First-principles data

compound & case & theory & remark & result \\
\hline
substitutional fluorine impurity (F_O) in low-density (5.24 g cm⁻³) amorphous InGaZnO4 & at an O site originally bonded to Ga at 1.86 Å, Ga at 1.88 Å, Zn at 2.04 Å, Fermi level at the conduction band minimum, against ½F2 and ½O2 & r²SCAN & a learned potential made the glass; not checked against measurements; one site in one model; in a larger cell the conduction band may take its electrons & formation energy of the defect in the -1 charge state 0.71 eV \\
adsorbed O atom on C2H5-precovered Ru(0001), C2H5 precoverage 5.9 × 10¹⁴ cm⁻² & 1.02 nm² cell & optB88-vdW//rev-vdW-DF2 & the same calculation in rev-vdW-DF2 missed its lab check on clean surfaces & formation energy with H2O(g) and H2(g) as reference states -0.53 eV; change in adsorption energy relative to the clean surface (positive = weaker binding) 0.16 eV \\
CH3CHCH* on Mo(111) & - & optB88-vdW//rev-vdW-DF2 & the same calculation in rev-vdW-DF2 missed its lab check & formation energy with CH4(g) and H2(g) as reference states 1.77 eV \\
CHCHC* on Rh(111) & - & rev-vdW-DF2 & this method missed its lab check & formation energy with CH4(g) and H2(g) as reference states 3.11 eV \\
atomic O adsorbed on Si-terminated tetragonal MoSi2(112) precovered with 7.3 O per nm² & 1.24 nm² cell & r2SCAN+rVV10//rev-vdW-DF2 & the same calculation in rev-vdW-DF2 missed its lab check on clean surfaces; the surface itself rearranges; the layer rearranges into a lower form than its reference; the layer has a lower arrangement that the search missed; may include a further rebuilding of the surface & formation energy with H2O(g) and H2(g) as reference states -2.46 eV; change in adsorption energy relative to the clean surface (positive = weaker binding) -1.56 eV \\
adsorption system BHOC(CF3)(CHC(CF3)(O)) on iridium (211) & - & optB88-vdW//rev-vdW-DF2 & the same calculation in rev-vdW-DF2 missed its lab check & formation energy against BH3(g), H2O(g), CH4(g), HF(g) and H2(g) 5.24 eV \\
adsorbed Ta(CO)4 on ε-TaN(10-11) (N termination) & - & rev-vdW-DF2 & this method missed its lab check & formation energy w.r.t. Ta(s) + CH4(g) + H2O(g) + H2(g) 3.54 eV \\